Calculated properties

Compound & Space group & System & Theory & Work function [eV] \\
\hline
(210)-oriented BaPdBi surface & Pnma & - & PBEsol & 3.32 \\
Cu4Au3Zn & P4/mmm & (112) surface & r2SCAN & 4.92 \\
Sc2TiPt3 & P4/mmm & (110) surface & PBEsol & 3.76 \\
(10$\bar{1}$)-oriented tau1-Fe$_3$Al$_3$Si$_2$ surface & - & - & r2SCAN & 4.09 \\
FeCo3Ge & Cmcm & (100) surface & r2SCAN & 4.68 \\
(10$\bar{1}$)-oriented Th$_2$NiRu surface & P2$_1$/m & without spin polarization & r2SCAN & 3.01 \\
ScTaN2 & P63/mmc & (10-11) surface & r²SCAN+rVV10 & 3.54 \\
(001)-oriented WMo$_2$NiB$_3$ surface & Cmcm & without spin polarization & r2SCAN & 4.65 \\